Computed values

Q: What does HSE06 hybrid DFT give for indium hafnium sulfide (In$_{2}$HfS$_{3}$) (P2$_{1}$/m, No. 11)?
A: The calculated least direct gap is 0.85 eV.